First-principles data

formula; space group; system; method; computed widest DOS gap near the Fermi level EF [eV]; computed HOMO-LUMO gap [eV]; experiment
ZrTi3O8; C222; sulfur-for-oxygen substitution (S_O) (site 2 of 3), 1-in-24 replacement; PBEsol0; 3.950; 3.950; -
SiGe; P-6m2; P substituting for Ge, 6.25% P; r²SCAN; 0.472; 0.000; Si0.5Ge0.5 (alloy, amorphous): optical gap = 1.43 eV (film, hydrogenated a-Si,Ge:H, about 50 at.% Ge, magnetron sputtered, Tauc plot)